Simulation summary

Formula	System	Method	Remark	Result
corundum (Al₂O₃)	C(Al)-V(Al) associate, charge +3, spin 5/2, about C1 symmetry, nucleus: O with 4 Al at 1.86 to 2.07 Å, 2.46 Å from the atom with the most spin	HSE06	-	p contribution to the site's PAW-sphere spin magnetisation 0.138 electrons
a-InGaZnO₄	O atom (neighbours Ga at 1.85 Å (which has 4 O), Zn at 1.90 Å (4 O), In at 2.26 Å (6 O), In at 2.32 Å (6 O)), defect-free, quenched sample 8, 1 eV broadening, energy scale calibrated to ZnO's measured peak	r²SCAN with a full core hole	not checked against measurements; a learned potential made the glass	maximum cross-section σ_max of the 1st of 4 O K-edge absorption peaks 1.05 Mb; O K-edge absorption cross section at the 2nd of 4 peaks 1.07 Mb; absolute height of the 3rd of 4 oxygen K-edge absorption peaks 0.65 Mb; O K-edge NEXAFS peak height (absolute cross section, 4th of 4 peaks) 0.38 Mb
Ni(CH₃C(O)CHC(CH₂)O) adspecies on (111)-oriented Ni	-	RPBE//rev-vdW-DF2	the same calculation in rev-vdW-DF2 missed its lab check	formation energy relative to Ni(s), CH₄(g), H₂O(g) and H₂(g) 7.59 eV
layered hexagonal ZnO co-doped with 4.17 cat% Na and 4.17 cat% Sc, held flat	stress-free, one quasi-random Zn44Na2Sc2O48 cell	HSE06 on r²SCAN+rVV10 geometries	not checked against measurements	VBO vs. wurtzite phase, anion-site alignment 0.00 eV; lowest unoccupied level relative to that of the wurtzite phase, aligned at the anions 0.05 eV
pair of neutral Te and La atoms in vacuum	lowest electronic state found, relative to the separate atoms	scalar-relativistic r²SCAN	not checked against measurements	interatomic potential at 0.8 Å 784.0 eV; interatomic potential at 0.9 Å 502.1 eV; interatomic potential at 1 Å 327.7 eV; interatomic potential at 1.1 Å 221.0 eV
SiH₃(ads) on Pt(111)	1.29 nm² cell	rev-vdW-DF2	-	work function at a coverage of 0.8 per nm² 5.83 eV; average net Bader charge on each adsorbate at 0.8 nm^-2 0.56 e; work function at a coverage of 1.6 per nm² 5.75 eV; average net Bader charge on each adsorbate at 1.6 nm^-2 0.56 e; work function at a coverage of 2.3 per nm² 5.68 eV; average net Bader charge on each adsorbate at 2.3 nm^-2 0.56 e
interstitial Co in amorphous SiOCN containing 11% H	charge +1, mean over cells	r2SCAN	the glass is a bond-switching model	Q_Bader(Co) at the saddle point of the migration path 0.77 e; net spin moment at the migration saddle point 2 Bohr magnetons; minimum Co–neighbour separation at the saddle point of the migration path 1.99 Å; strain energy of the amorphous host at the migration saddle point 0.55 eV
amorphous InGaZnO_x (In/Ga/Zn molar ratio 3/1/2)	H atom (neighbours Zn at 1.63 Å (which has 3 O), Ga at 1.91 Å (4 O), In at 2.33 Å (3 O); nearest O at 2.43 and 2.56 Å) at an O vacancy holding one H (charge -1; as H on metal; the missing O was bonded to 2 In, 1 Ga and 1 Zn; nearest metals Zn at 1.9 Å, Ga at 2.0 Å, In at 2.1 Å, In at 2.4 Å and Ga at 3.4 Å)	LAK on r²SCAN geometries	such values missed their lab check, which had only other elements; a learned potential made the glass; it may ionize in a larger cell; metals trap two of the electrons, and in HSE06 such forms are almost never as stable as charge +1	²H quadrupole coupling constant C_Q 0.051 MHz; EFG asymmetry parameter η 0.70
amorphous SiO₂ surface with an OH density of 4.1 nm⁻²	H2 adsorbed on a full inhibitor layer of methanesulfonic acid (bound by MeSO3H + OH* → CH3SO3* + H2O; 3.4 per nm²), 1.45 nm² cell	transition-state theory on optB88-vdW//r²SCAN+rVV10	r2SCAN+rVV10 missed its lab check on layers' densities and losses; one patch of a glass that a learned potential made; the slab has a lower form	Arrhenius activation energy of molecular desorption at 250 °C 0.06 eV; decadic logarithm of the molecular desorption rate constant in s⁻¹ at 150 °C 12.0; decadic logarithm of the molecular desorption rate constant in s⁻¹ at 250 °C 12.2; decadic logarithm of the molecular desorption rate constant in s⁻¹ at 350 °C 12.3; decadic logarithm of the molecular desorption rate constant in s⁻¹ at 450 °C 12.3
pristine molybdenum (110) substrate	C atom (in C5H4; bonded to H and 2 C, and to 2 Mo of the surface; one of 2 alike) of the adsorbed product of the step C5H5* → C5H4* + H* (earlier: Cp is adsorbed alone), coverage 0.89 per nm²	r²SCAN ΔSCF on r²SCAN+rVV10 geometries	its lab check passed, but had no case like this; the product may have lower forms	C 1s core-level binding energy relative to EF (calibrated against one experimental peak) 284.65 eV
C substituting for one Al atom at a depth of 2.5 Å in Al/Sc-terminated Al₃Sc(111)	C relaxes off the site	BEEF-vdW on rescaled rev-vdW-DF2 geometries	the same calculation in rev-vdW-DF2 missed its lab check on pure metals	substitutional defect formation energy (μ_C from gaseous CH₄ minus 2 H₂, μ_Al from bulk solid Al) 3.28 eV; segregation energy relative to the equivalent site 4.9 Å below the surface (negative if this site is favored) -0.21 eV
the fifth intermediate in the aqueous cleavage of the Si-N bond of Si(NH2)3-NHSiH3 (a cluster model of silicon nitride) by HF with H3PO4	3 further explicit waters, etchant at 1 mol/L, its parts already together, associative path; at this point: adduct	B3LYP-D4/C-PCM	-	silicon–nitrogen separation along the bond to the leaving group 1.939 Å